Computed values

We ran r²SCAN+rVV10 on a Sb monomer on bare GaAs(110) and found that its nearest-neighbor Ga distance at the saddle point of the minimum-barrier hop is 2.74 Å, its saddle-point height over the outermost atom of the clean surface, lowest-energy hopping path is 1.29 Å, its q_Bader at the saddle point of the easiest hop is 0.14 e and its absolute Hirshfeld spin moment of the adatom at the saddle point of the easiest hop is 0.41 μB.
We ran DFT (r2SCAN) on a W substitutional on Hf adjacent to a missing O atom in monoclinic HfO2 [#14] (O site with Hf coordination number 3 and average bond distance 2.08 Å, supercell moment 1 μB for charge +3, 2 μB for charge +2) (remark: the spin is unsure; the pair isn't bound at some charges; such energies were too low in their lab check) and found that its vertical photoluminescence energy for electron capture at charge +3 is 1.41 eV and its vertical defect-to-conduction-band transition energy, initial charge +2 is 3.34 eV.
When the CF3C(O)O adsorbate on Rh(100) is calculated with optB88-vdW//rev-vdW-DF2 (remark: the same calculation in rev-vdW-DF2 missed its lab check), the E_form using H2O, CH4, HF and H2 gases as references is 3.40 eV.
We ran r²SCAN+rVV10 on a neutral In atom on Ge's site in H-covered Ge(001)-2×1 (1.28 nm² cell) (remark: this method missed its lab check) and found that its surface-layer segregation energy, referenced to the ninth layer, negative if favourable is -0.09 eV, its ΔE(9→2), negative when favorable is -0.08 eV, its energy of the atom in the third layer between the dimer rows relative to the ninth layer is -0.35 eV, its ΔE_seg (L9 → L3, sub-dimer-row site), <0 favourable is 0.33 eV, its fourth-layer segregation energy between the dimer rows, referenced to the ninth layer, negative if favourable is -0.15 eV and its segregation energy to the 4th atomic layer from the 9th, under a dimer row (negative = energetically favored) is 0.30 eV.
We ran RPBE//rev-vdW-DF2 on the reaction Ru(acac)2(CO)2* + H* → Ru(acac)(CO)2* + Hacac* on Ru(10-11) (Hacac: acetylacetone (enol), acac: acetylacetonate) (remark: this method puts whole depositions too far uphill) and found that its Δ_rE for separately adsorbed species is -0.89 eV.
We ran DFT (PBEsol) on a 5-atom Mn cluster on TiN(111), with a full layer of F in the places of the next N (unreacted with the surface) (remark: the same calculation in r2SCAN+rVV10 missed its lab check; a larger cell may hold a lower, longer shape; rests on an intact structure that is metastable against reacting with the surface; an idealized termination) and found that its energy change on going from the flat-lying to the heaped or upright form is -1.32 eV.
We ran G0W0@ωB97X-D3(BJ)//ωB97X-D3(BJ) on gaseous IrO2Cl (name: chlorodioxoiridium) (remark: not checked against measurements) and found that its binding energy of occupied level 13, counted from the highest, with levels of like energy grouped is 29.9 eV and its binding energy of occupied level 14, counted from the highest, with levels of like energy grouped is 31.4 eV.
When SiH3CH3* → CH3* + SiH3* on tetragonal WSi2(112) (Si-terminated) with 18.5 W/nm² preadsorbed (periodic surface cell of 1.24 square nanometres) is calculated with harmonic transition-state theory on RPBE//rev-vdW-DF2 (remark: the layer is metastable; only an estimate, as no saddle converged; further bonds break past the saddle), the log10 of the reactive uptake coefficient per gas-surface collision at T = 300 °C is 0.0.
When Au on Zr's site in monoclinic ZrO2 [P21/c] (charge -2, spin 1/2, about C1 symmetry) is calculated with r²SCAN on HSE06 geometries, the summed spin population Σρ(Au) is 0.51 electrons, the summed spin population Σρ(O) is 0.45 electrons and the summed spin population Σρ(Zr) is 0.04 electrons.
When As on In's site in zinc-blende InP [F-43m] (net spin 1 μB at charge +1 and 0 μB at charge 0) is calculated with HISS (remark: such values missed their lab check), the relaxation energy in charge state +1, from the equilibrium geometry of charge state 0 is 0.20 eV, the Huang–Rhys factor in charge state +1, starting from the geometry of charge state 0 is 8.2, the effective phonon energy at charge +1, +1/0 configuration coordinate is 23 meV, the relaxation energy in charge state 0, from the equilibrium geometry of charge state +1 is 0.21 eV, the Huang–Rhys factor in charge state 0, starting from the geometry of charge state +1 is 8.6 and the effective phonon energy at charge 0, +1/0 configuration coordinate is 23 meV.
When the gas-phase ion-pair formation e⁻ + Al(NMe2)3 → Al(NMe2)2⁻ + NMe2⁺ (rearranged) + e⁻ is calculated with CCSD(T)//ωB97X-D3(BJ) (remark: not checked against measurements), the thermodynamic threshold (T = 0 K) is 8.54 eV.
We ran r²SCAN+rVV10 on the etch step (*N)2(*NH)Si(NH2) + HF(g) → (*N)(*NH)SiF(NH2) + *NH (HF breaking the Si-N back bond (to *N), with a neighbouring group of the surface as the proton's relay) on amorphous Si3N4 with 4.3 NH2 and 4.3 NH per nm² (at the Si that starts bonded to N at 1.71, N at 1.71, N at 1.81 and N at 1.85 Å, whose 1.85 Å bond breaks, 1.16 nm² cell) (remark: one patch of a glass that a learned potential made; one site of one small amorphous model; the surface is metastable, as it has a lower form) and found that its energy of the highest occupied state of the initial slab, referenced to vacuum is -4.52 eV and its lowest unoccupied level of the slab relative to the vacuum level before reaction is -0.78 eV.
We ran r²SCAN with semicore states on a Ga atom (bonded to 4 O at 1.83 to 1.86 Å) (the 3rd highest in coupling of 3 such) in amorphous Ga-Zn-O with Ga:Zn = 1:2 (pristine, quenched model 4) (remark: such values missed their lab check; a learned potential made the glass) and found that its ⁷¹Ga quadrupole coupling C_Q (eQV_zz/h) is -7.9 MHz.
When an O atom (bonded to 1 In, 1 Ga and 1 Zn at 1.82 to 2.14 Å) (the lower in coupling of 2 such) in In-Ga-Zn oxide (amorphous, 3:2:1 metal atomic ratio) (pristine, quenched model 6) is calculated with LAK on r²SCAN geometries (remark: such values missed their lab check; a learned potential made the glass), the C_Q(¹⁷O) is 4.37 MHz.
We ran DD-r²SCAN on a Pt substitutional on Ti in rutile (O2Ti) (total magnetization (μB): 1 for q = -1, 0 for q = -2) (remark: the spin is unsure; depends on the cell's size) and found that its generalised configuration coordinate offset ΔQ between the -1 and -2 charge states is 0.77 amu^½ Å and its maximum atomic displacement between charge states -1 and -2 is 0.03 Å.
We ran DFT (r2SCAN) on P21/c HfO2 co-doped with 3.12% Al and 3.12% Sc on the cation sublattice, charge-compensated by vacancies on 1.56% of O sites (no applied stress, one SQS realization with cell contents Hf30AlScO63) (remark: not checked against measurements) and found that its ⟨ε_∞⟩ is 4.49.
We ran HSE06 ΔSCF on an O atom (bonded to 1 H at 0.97 Å, 1 Ga at 1.89 Å and 1 In at 2.22 Å; bonded to the added H; 6.3 Å into the amorphous InGaZnO4 from the interface) at C on O's site with added H (charge +7; 4.5 Å into the amorphous InGaZnO4 from the interface) in a stack of a-SiO2 on a-InGaZnO4 (remark: atoms' shifts narrowly missed their lab check; one small model of the interface; includes a wider rearrangement of the stack; an unsure alignment; atoms move off their sites) and found that its defect-induced shift in the O 1s binding energy of the same atom is 2.00 eV.
We ran hybrid DFT (HSE06) on a Cr substitutional on Al in AlN (charge 0, spin 3/2, about Cs symmetry, nucleus: Al with 4 N at 1.89 to 1.90 Å, 3.13 Å from the atom with the most spin) (remark: the isotropic part lacks core polarization) and found that its smallest-magnitude principal value of the ²⁷Al hyperfine tensor is 3.25 MHz, its intermediate-magnitude principal value of the ²⁷Al hyperfine tensor is 3.46 MHz and its principal ²⁷Al hyperfine coupling of largest magnitude is 5.43 MHz.
When As replacing Si at the NiSi2(111)/TiN(111) coincidence interface (Si-terminated NiSi2, N-terminated TiN) (area per solute 0.88 nm², supercell with 7:12 surface cells, rotation angle 10.9°, in-plane strains in TiN of -2.8% and -2.8%) is calculated with RPBE (remark: the same calculation in r2SCAN missed its lab check; an idealized interface, with no sites tried inside the TiN; the conductor would break within itself first; the fracture surfaces are metastable), the Rice-Wang embrittlement energy per solute atom, signed negative for embrittlers and positive for cohesion enhancers, solute ending up on the NiSi2 fracture surface is -1.25 eV.
We ran DFT (r2SCAN) on Sb at an Ta site in a-Ru50Ta50 (sample mean, one value per site) (remark: not checked against measurements; a learned potential made the glass; only 1 site gave a value; sites were chosen for an easy hop of the host's atom) and found that its solute–vacancy binding energy for an adjacent Ta vacancy (positive = attraction) is 0.36 eV.
We ran HISS on an O vacancy with added 2 H near the interface of amorphous HfO2 on amorphous SiO2 (model 2) (1.0 Å into the amorphous HfO2 from interface 1) (remark: one site in one model; a metastable level in HSE06; the passivant doesn't stay bonded at the defect; a nearby site is lower; a lower state of another sort isn't counted; the same calculation in HSE06 missed its lab check) and found that its thermodynamic transition level ε(+4/+3) relative to the valence band maximum of amorphous HfO2 is 4.67 eV.
We ran r²SCAN on HSE06 geometries on vanadium in an interstitial position in zinc-blende GeSi (an ordered alloy, charge +1, spin 2, about Td symmetry, nucleus: Ge with 4 Si at 2.40 to 2.46 Å and 1 V at 2.81 Å, 2.81 Å from the atom with the most spin, mean of 6 alike) (remark: the ground state is unsure; a mean over unlike nuclei or directions; the isotropic part lacks core polarization) and found that its isotropic component of the germanium-73 hyperfine tensor is 0.84 MHz and its ⁷³Ge axial hyperfine parameter b (defined by A∥ = a + 2b) is -1.06 MHz.
When the etch step (*Ge)2(*GeH)GeF + F(g) → (*Ge)2GeF2 + *GeH• (F• breaking the Ge-Ge dimer bond) on mono-H-terminated Ge(100)-(2×1) (one H bonded to each dimer atom) (in-plane supercell area: 1.28 nm2) is calculated with rev-vdW-DF2//r²SCAN+rVV10 (remark: not checked against measurements), the reaction energy relative to the separated reactants is -3.54 eV.
We ran harmonic transition-state theory on RPBE//rev-vdW-DF2 on the reaction SiHCl3* → SiCl3* + H* on Si-terminated IrSi(011) (axes b < a < c) precovered with 2.5 CH2CHCH2 per nm² (1.57 nm² cell) (remark: the saddle has no imaginary mode on a rigid slab; may be too fast, as any rise to the separated fragments isn't counted; the reactant is unbound in this method, so this means little) and found that its log10(k_1/s⁻¹), forward step, T = 200 °C is -1.8, its log10(k_1/s⁻¹), forward step, T = 300 °C is 0.7 and its log10(k_1/s⁻¹), forward step, T = 400 °C is 2.4.
We ran ωB97M-V/C-PCM//B3LYP-D4 on the reaction of Si(OH)3-OH with H3PO4 in water that breaks the Si-O bond (no additional explicit waters, 1 M etchant, associative pathway) (remark: this method missed its lab check; the change with temperature is unreliable) and found that its log10 k (Eyring, per bond, k in s⁻¹, 80 °C, 1 M etchant) is 2.6 and its log10 k (Eyring, per bond, k in s⁻¹, 160 °C, 1 M etchant) is 2.9.
When interstitial Ag in monoclinic As2Se3 [P21/c] is calculated with r²SCAN+rVV10, the Bader charge of the Ag atom in charge state +1 is 0.39 e and the Bader charge of the Ag atom in charge state -1 is 0.24 e.
We ran rev-vdW-DF2 on atomic Cl on the Co/Si-terminated CoSi2(110) surface (1.2 Cl atoms/nm², most stable site) and found that its Cl height above the topmost atoms of the clean surface is 1.83 Å, its shortest Cl–Si distance is 2.22 Å, its shortest Cl–Co distance is 2.38 Å and its net Bader charge of Cl is -0.64 e.
When a Ca substitutional on Ga adjacent to a Sc substitutional on Ga in GaN (charge 0, spin 1/2, about C1 symmetry, nucleus: Ga with 4 N at 1.93 to 1.95 Å, 3.36 Å from the atom with the most spin) is calculated with r²SCAN on HSE06 geometries, the ⁶⁹Ga quadrupolar coupling constant C_Q is -3.47 MHz and the Voronoi spin population of the atom is -0.002 electrons.
We ran ωB97X-D3(BJ) on the reaction of RuCl2(CO)3 with HI to form RuClI(CO)3 and HCl in the gas phase and found that its reaction entropy change ΔS at 298 K and a pressure of 1 bar is 1.3 J/(mol K) and its ZPE correction to ΔH_rxn is 2.0 kJ/mol.
We ran DFT (LDA) on wurtzite-type GaN with lithium substituted on 8.33% and titanium on 16.7% of the cation sites (no applied stress, one SQS realization with cell contents Ga36Ti8Li4N48) (remark: not checked against measurements) and found that its unit-cell dimension a is 3.179 Å and its lattice constant c is 5.109 Å.
When interstitially incorporated Ta in amorphous In2O3 (net charge +5, mean of the cells) is calculated with PBEsol on r²SCAN geometries (remark: not checked against measurements; a learned potential made the glass; a saddle is unconfirmed; a lower path may be missing), the barrier to diffuse 10 Å from its lowest-energy site is 6.98 eV.
When the first intermediate in the aqueous cleavage of the B-O bond of B(OH)2-OSi(OH)3 (a cluster model of borosilicate glass) by OH⁻ (2 further explicit waters, etchant at 1 mol/L, associative path; at this point: adduct) is calculated with ωB97M-V/SMD//B3LYP-D4, the Wiberg index of the scissile B–O bond to the leaving group is 0.84, the partial charge on the central B from IAO population analysis is 0.89 e and the IAO partial charge of the leaving oxygen atom is -0.92 e.